Simulation summary

r²SCAN run on orthorhombic GaN3ScY in Imm2, No. 44, at 5 GPa finished: mean atomic volume = 12 A^3/atom
rev-vdW-DF2 run on trigonal Hf3Se7SnTe in P3m1, No. 156, +0.8% biaxial strain in the (0001) plane finished: mean atomic volume = 26 A^3/atom